Relaxed structures from a DFT study of SiMe3Cl adsorbed on β-Si3N4(10-10) with 4.5 NH2 and 4.5 NH per nm²

They can include metastable forms and reference structures, such as a clean host or a free molecule. Learned potentials proposed many of the starting structures, and made any amorphous part.

A slab (C3ClH39N54Si37), relaxed in r2SCAN+rVV10 with the first 48 atoms held:
134
Lattice="11.5584 0 0 -1.5723 11.451 0 0 0 30" pbc="T T F"
H 10.957 0.417 5
H 8.768 2.325 5
H 6.58 4.234 5
H 4.391 6.143 5
H 2.203 8.051 5
H 0.014 9.96 5
H 4.838 0.961 6.159
H 2.649 2.869 6.159
H 0.461 4.778 6.159
H 9.831 6.686 6.159
H 7.642 8.595 6.159
H 5.454 10.504 6.159
Si 10.872 0.317 6.477
Si 8.683 2.225 6.477
Si 6.495 4.134 6.477
Si 4.306 6.042 6.477
Si 2.118 7.951 6.477
Si -0.071 9.859 6.477
N 5.232 0.477 6.955
N 9.247 0.663 6.975
N 3.044 2.386 6.955
N 7.058 2.571 6.975
N 0.855 4.294 6.955
N 4.87 4.48 6.975
N 10.225 6.203 6.955
N 2.681 6.388 6.975
N 8.037 8.111 6.955
N 0.493 8.297 6.975
N 5.848 10.02 6.955
N 9.863 10.205 6.975
N 0.355 1.511 7.179
N 9.725 3.42 7.179
N 7.536 5.328 7.179
N 5.348 7.237 7.179
N 3.159 9.145 7.179
N 0.971 11.054 7.179
Si 1.998 1.187 7.629
Si -0.191 3.095 7.629
Si 9.18 5.003 7.629
Si 6.991 6.912 7.629
Si 4.803 8.82 7.629
Si 2.614 10.729 7.629
Si 6.138 1.516 7.997
Si 3.95 3.425 7.997
Si 1.761 5.333 7.997
Si -0.427 7.242 7.997
Si 8.943 9.15 7.997
Si 6.754 11.059 7.997
N 7.253 0.604 8.944
N 5.064 2.509 8.945
N 2.874 4.416 8.945
N 0.685 6.325 8.943
N 10.054 8.233 8.943
N 7.868 10.145 8.942
N 2.122 1.262 9.359
N -0.062 3.176 9.359
N 9.308 5.086 9.359
N 7.116 6.99 9.359
N 4.925 8.895 9.36
N 2.738 10.805 9.36
Si 3.241 0.342 10.313
Si 1.055 2.253 10.311
Si 10.427 4.166 10.31
Si 8.237 6.074 10.311
Si 6.045 7.978 10.31
Si 3.856 9.884 10.313
Si 7.374 0.727 10.669
Si 5.184 2.638 10.671
Si 2.996 4.546 10.671
Si 0.808 6.457 10.668
Si 10.18 8.364 10.668
Si 7.991 10.27 10.667
N 4.63 4.213 11.149
N 2.442 6.124 11.138
N 0.257 8.035 11.134
N 9.625 9.94 11.14
N 9.007 0.394 11.15
N 6.818 2.301 11.154
N 4.139 1.428 11.294
N 1.952 3.335 11.307
N -0.231 5.242 11.308
N 9.142 7.148 11.308
N 6.959 9.05 11.296
N 4.77 10.959 11.294
N 0.164 1.214 11.377
N 9.532 3.123 11.37
N 7.344 5.033 11.374
N 5.157 6.945 11.386
N 2.972 8.853 11.396
N 0.783 10.759 11.392
Si 10.093 1.549 11.846
Si 7.903 3.459 11.845
Si 5.714 5.367 11.852
Si 3.522 7.269 11.859
Si 1.337 9.178 11.866
Si -0.851 11.088 11.853
H 2.321 2.886 12.136
H 0.157 4.782 12.121
H 9.532 6.686 12.12
H 7.343 8.593 12.114
H 5.13 10.518 12.13
H 4.426 1.044 12.183
N 10.034 1.306 13.561
N 7.854 3.212 13.563
N 5.667 5.103 13.563
N 3.449 6.971 13.559
N 1.259 8.881 13.561
N -0.916 10.819 13.559
H 3.31 11.22 13.734
H 5.754 9.224 13.821
H 6.004 1.135 13.87
H 9.143 1.62 13.939
H 6.949 3.497 13.935
H 4.751 5.334 13.939
H 2.518 7.142 13.928
H 0.353 9.113 13.957
H 6.883 10.572 14.008
H 9.738 11.054 13.955
H 10.774 1.78 14.066
H 8.565 3.74 14.058
H 6.354 5.645 14.076
H 4.098 7.5 14.129
H 1.984 9.285 14.142
H -0.196 11.292 14.092
C 5.412 0.412 14.441
C 6.219 9.892 14.552
H 4.678 0.959 15.038
H 6.835 9.283 15.218
Si 4.954 10.844 15.522
H 7.949 1.184 16.388
Cl 3.725 9.419 16.446
C 7.318 0.419 16.851
H 6.57 0.924 17.464
H 6.371 11.261 17.505

A slab (C3ClH39N54Si37), relaxed in r2SCAN+rVV10 with the first 48 atoms held:
134
Lattice="11.5584 0 0 -1.5723 11.451 0 0 0 30" pbc="T T F"
H 10.957 0.417 5
H 8.768 2.325 5
H 6.58 4.234 5
H 4.391 6.143 5
H 2.203 8.051 5
H 0.014 9.96 5
H 4.838 0.961 6.159
H 2.649 2.869 6.159
H 0.461 4.778 6.159
H 9.831 6.686 6.159
H 7.642 8.595 6.159
H 5.454 10.504 6.159
Si 10.872 0.317 6.477
Si 8.683 2.225 6.477
Si 6.495 4.134 6.477
Si 4.306 6.042 6.477
Si 2.118 7.951 6.477
Si -0.071 9.859 6.477
N 5.232 0.477 6.955
N 9.247 0.663 6.975
N 3.044 2.386 6.955
N 7.058 2.571 6.975
N 0.855 4.294 6.955
N 4.87 4.48 6.975
N 10.225 6.203 6.955
N 2.681 6.388 6.975
N 8.037 8.111 6.955
N 0.493 8.297 6.975
N 5.848 10.02 6.955
N 9.863 10.205 6.975
N 0.355 1.511 7.179
N 9.725 3.42 7.179
N 7.536 5.328 7.179
N 5.348 7.237 7.179
N 3.159 9.145 7.179
N 0.971 11.054 7.179
Si 1.998 1.187 7.629
Si -0.191 3.095 7.629
Si 9.18 5.003 7.629
Si 6.991 6.912 7.629
Si 4.803 8.82 7.629
Si 2.614 10.729 7.629
Si 6.138 1.516 7.997
Si 3.95 3.425 7.997
Si 1.761 5.333 7.997
Si -0.427 7.242 7.997
Si 8.943 9.15 7.997
Si 6.754 11.059 7.997
N 7.252 0.599 8.947
N 5.064 2.509 8.945
N 2.875 4.417 8.944
N 0.685 6.326 8.944
N 10.057 8.237 8.944
N 7.868 10.141 8.947
N 2.128 1.271 9.359
N -0.062 3.18 9.359
N 9.305 5.084 9.358
N 7.116 6.994 9.358
N 4.918 8.894 9.355
N 2.741 10.809 9.358
Si 3.246 0.349 10.309
Si 1.058 2.261 10.308
Si 10.426 4.169 10.31
Si 8.237 6.077 10.311
Si 6.043 7.979 10.308
Si 3.858 9.887 10.311
Si 7.372 0.726 10.674
Si 5.186 2.64 10.671
Si 2.999 4.549 10.669
Si 0.808 6.456 10.669
Si 10.181 8.364 10.67
Si 7.991 10.271 10.672
N 6.82 2.305 11.147
N 4.634 4.219 11.143
N 2.443 6.124 11.137
N 0.257 8.034 11.142
N 9.008 0.394 11.155
N 9.627 9.941 11.155
N 4.141 1.43 11.308
N 1.961 3.333 11.309
N -0.224 5.237 11.309
N 9.155 7.142 11.291
N 6.946 9.063 11.276
N 4.75 10.973 11.3
N 0.161 1.219 11.367
N 9.533 3.128 11.374
N 7.347 5.039 11.381
N 5.157 6.95 11.388
N 2.97 8.853 11.385
N 0.782 10.759 11.371
Si 10.091 1.552 11.841
Si 7.902 3.46 11.846
Si -0.845 11.099 11.843
Si 5.715 5.371 11.854
Si 3.521 7.273 11.853
Si 1.339 9.184 11.851
H 4.519 0.974 12.129
H 2.359 2.863 12.113
H 0.176 4.766 12.111
H 9.487 6.721 12.148
H 7.042 8.809 12.248
H 5.044 10.58 12.186
N 10.038 1.305 13.56
N 7.845 3.197 13.558
N 5.654 5.107 13.565
N 3.448 6.989 13.558
N 1.274 8.927 13.56
N -0.887 10.875 13.563
H 8.799 8.89 13.773
H 9.114 1.541 13.917
H 6.926 3.413 13.934
H 4.753 5.394 13.941
H 2.514 7.165 13.917
H 7.841 7.411 13.911
H 9.787 11.206 13.943
H 0.376 9.196 13.951
H -0.138 11.36 14.045
H 10.71 1.881 14.058
H 8.529 3.736 14.077
H 6.379 5.592 14.081
H 4.089 7.575 14.085
H 2.007 9.394 14.082
C 8.355 8.189 14.482
Cl 5.555 9.742 14.627
H 9.18 7.716 15.025
Si 7.221 9.026 15.688
H 8.25 11.25 15.72
H 6.032 6.991 16.44
C 8.008 10.506 16.482
C 6.55 7.817 16.932
H 8.933 10.223 16.992
H 7.341 10.967 17.212
H 7.362 7.396 17.531
H 5.843 8.298 17.611

A slab (C3ClH39N54Si37), relaxed in r2SCAN+rVV10 with the first 48 atoms held:
134
Lattice="11.5584 0 0 -1.5723 11.451 0 0 0 30" pbc="T T F"
H 10.957 0.417 5
H 8.768 2.325 5
H 6.58 4.234 5
H 4.391 6.143 5
H 2.203 8.051 5
H 0.014 9.96 5
H 4.838 0.961 6.159
H 2.649 2.869 6.159
H 0.461 4.778 6.159
H 9.831 6.686 6.159
H 7.642 8.595 6.159
H 5.454 10.504 6.159
Si 10.872 0.317 6.477
Si 8.683 2.225 6.477
Si 6.495 4.134 6.477
Si 4.306 6.042 6.477
Si 2.118 7.951 6.477
Si -0.071 9.859 6.477
N 5.232 0.477 6.955
N 9.247 0.663 6.975
N 3.044 2.386 6.955
N 7.058 2.571 6.975
N 0.855 4.294 6.955
N 4.87 4.48 6.975
N 10.225 6.203 6.955
N 2.681 6.388 6.975
N 8.037 8.111 6.955
N 0.493 8.297 6.975
N 5.848 10.02 6.955
N 9.863 10.205 6.975
N 0.355 1.511 7.179
N 9.725 3.42 7.179
N 7.536 5.328 7.179
N 5.348 7.237 7.179
N 3.159 9.145 7.179
N 0.971 11.054 7.179
Si 1.998 1.187 7.629
Si -0.191 3.095 7.629
Si 9.18 5.003 7.629
Si 6.991 6.912 7.629
Si 4.803 8.82 7.629
Si 2.614 10.729 7.629
Si 6.138 1.516 7.997
Si 3.95 3.425 7.997
Si 1.761 5.333 7.997
Si -0.427 7.242 7.997
Si 8.943 9.15 7.997
Si 6.754 11.059 7.997
N 7.251 0.6 8.944
N 5.062 2.509 8.944
N 2.875 4.42 8.944
N 0.687 6.324 8.946
N 10.057 8.234 8.946
N 7.867 10.143 8.945
N 2.123 1.267 9.359
N -0.065 3.176 9.358
N 9.297 5.077 9.355
N 7.117 6.992 9.358
N 4.931 8.904 9.359
N 2.742 10.813 9.359
Si 3.243 0.35 10.311
Si 1.054 2.259 10.311
Si 10.42 4.162 10.307
Si 8.235 6.07 10.311
Si 6.05 7.982 10.309
Si 3.861 9.893 10.309
Si 7.375 0.73 10.669
Si 5.184 2.638 10.67
Si 2.997 4.546 10.671
Si 0.809 6.453 10.671
Si 10.176 8.359 10.673
Si 7.989 10.273 10.671
N 9.01 0.4 11.143
N 6.819 2.305 11.141
N 4.632 4.215 11.143
N 9.623 9.938 11.146
N 2.444 6.122 11.155
N 0.252 8.027 11.153
N 4.151 1.42 11.31
N 1.969 3.325 11.296
N -0.236 5.245 11.277
N 9.127 7.154 11.301
N 6.945 9.062 11.308
N 4.763 10.966 11.309
N 0.164 1.219 11.38
N 9.533 3.131 11.385
N 7.346 5.034 11.382
N 5.157 6.941 11.371
N 2.965 8.852 11.37
N 0.778 10.76 11.376
Si 5.715 5.365 11.85
Si 3.53 7.28 11.845
Si 1.335 9.183 11.844
Si -0.854 11.092 11.846
Si 10.091 1.552 11.854
Si 7.899 3.456 11.852
H 4.553 0.948 12.11
H 2.331 2.883 12.131
H 7.324 8.607 12.129
H 5.16 10.498 12.115
H -0.098 4.961 12.236
H 9.44 6.749 12.174
N 10.032 1.292 13.565
N 7.831 3.179 13.559
N 5.653 5.109 13.559
N 3.487 7.052 13.564
N 1.281 8.93 13.562
N -0.911 10.829 13.557
H 1.611 5.06 13.823
H 9.135 1.589 13.942
H 6.898 3.357 13.918
H 0.615 3.601 13.891
H 4.753 5.372 13.95
H 2.601 7.382 13.942
H 0.356 9.157 13.922
H 9.729 11.044 13.936
H 4.234 7.535 14.048
H 10.764 1.769 14.077
H 8.47 3.775 14.078
H 6.382 5.582 14.08
H 1.949 9.506 14.065
H -0.225 11.363 14.078
C 1.129 4.35 14.499
Cl 9.926 5.982 14.612
H 1.924 3.842 15.053
Si -0.02 5.184 15.694
H 1.099 7.36 15.82
H 10.263 3.165 16.34
C 0.793 6.612 16.555
C 10.791 3.957 16.877
H 1.682 6.278 17.096
H 0.115 7.087 17.266
H 0.01 3.489 17.487
H 10.078 4.439 17.548

A slab (C3ClH39N54Si37), relaxed in r2SCAN+rVV10 with the first 48 atoms held:
134
Lattice="11.5584 0 0 -1.5723 11.451 0 0 0 30" pbc="T T F"
H 10.957 0.417 5
H 8.768 2.325 5
H 6.58 4.234 5
H 4.391 6.143 5
H 2.203 8.051 5
H 0.014 9.96 5
H 4.838 0.961 6.159
H 2.649 2.869 6.159
H 0.461 4.778 6.159
H 9.831 6.686 6.159
H 7.642 8.595 6.159
H 5.454 10.504 6.159
Si 10.872 0.317 6.477
Si 8.683 2.225 6.477
Si 6.495 4.134 6.477
Si 4.306 6.042 6.477
Si 2.118 7.951 6.477
Si -0.071 9.859 6.477
N 5.232 0.477 6.955
N 9.247 0.663 6.975
N 3.044 2.386 6.955
N 7.058 2.571 6.975
N 0.855 4.294 6.955
N 4.87 4.48 6.975
N 10.225 6.203 6.955
N 2.681 6.388 6.975
N 8.037 8.111 6.955
N 0.493 8.297 6.975
N 5.848 10.02 6.955
N 9.863 10.205 6.975
N 0.355 1.511 7.179
N 9.725 3.42 7.179
N 7.536 5.328 7.179
N 5.348 7.237 7.179
N 3.159 9.145 7.179
N 0.971 11.054 7.179
Si 1.998 1.187 7.629
Si -0.191 3.095 7.629
Si 9.18 5.003 7.629
Si 6.991 6.912 7.629
Si 4.803 8.82 7.629
Si 2.614 10.729 7.629
Si 6.138 1.516 7.997
Si 3.95 3.425 7.997
Si 1.761 5.333 7.997
Si -0.427 7.242 7.997
Si 8.943 9.15 7.997
Si 6.754 11.059 7.997
N 7.252 0.598 8.947
N 5.063 2.508 8.947
N 2.875 4.418 8.945
N 0.686 6.326 8.944
N 10.055 8.235 8.944
N 7.869 10.146 8.943
N 2.124 1.267 9.358
N -0.062 3.178 9.359
N 9.308 5.088 9.359
N 7.116 6.992 9.359
N 4.927 8.902 9.358
N 2.73 10.802 9.355
Si 3.242 0.345 10.31
Si 1.057 2.257 10.309
Si 10.426 4.168 10.309
Si 8.237 6.076 10.311
Si 6.048 7.984 10.311
Si 3.855 9.888 10.307
Si 7.375 0.728 10.672
Si 5.183 2.634 10.673
Si 2.997 4.548 10.671
Si 0.81 6.456 10.669
Si 10.178 8.364 10.67
Si 7.992 10.272 10.669
N 4.631 4.213 11.145
N 2.445 6.127 11.142
N 0.254 8.031 11.14
N 9.626 9.941 11.142
N 9.01 0.398 11.153
N 6.819 2.302 11.153
N 4.134 1.43 11.3
N 1.953 3.338 11.308
N -0.229 5.241 11.309
N 9.145 7.145 11.309
N 6.965 9.05 11.293
N 4.758 10.971 11.276
N 0.165 1.216 11.373
N 9.531 3.128 11.371
N 7.345 5.035 11.377
N 5.158 6.947 11.381
N 2.968 8.858 11.387
N 0.781 10.761 11.384
Si 10.096 1.555 11.845
Si 7.901 3.459 11.844
Si 5.713 5.367 11.847
Si 3.526 7.279 11.854
Si 1.333 9.182 11.853
Si -0.851 11.092 11.851
H 2.331 2.882 12.129
H 0.169 4.772 12.114
H 9.546 6.674 12.11
H 7.308 8.622 12.142
H 4.434 1.032 12.18
H 4.861 10.714 12.246
N 10.049 1.324 13.563
N 7.846 3.204 13.562
N 5.654 5.102 13.557
N 3.465 7.015 13.565
N 1.264 8.903 13.559
N -0.914 10.834 13.56
H 6.609 10.773 13.813
H 9.162 1.655 13.939
H 6.92 3.426 13.921
H 4.736 5.319 13.936
H 2.567 7.311 13.942
H 0.33 9.08 13.918
H 5.617 9.311 13.869
H 9.745 11.098 13.951
H 10.795 1.809 14.051
H 8.512 3.781 14.066
H 6.341 5.633 14.08
H 4.196 7.493 14.08
H 1.902 9.498 14.08
H -0.184 11.306 14.082
C 6.128 10.057 14.483
Cl 4.942 0.242 14.608
H 6.925 9.547 15.034
Si 4.978 10.879 15.685
H 7.663 1.607 15.835
H 3.695 8.86 16.314
C 7.362 0.848 16.561
C 4.226 9.645 16.856
H 8.254 0.512 17.095
H 6.685 1.312 17.28
H 5.003 9.168 17.461
H 3.517 10.123 17.534
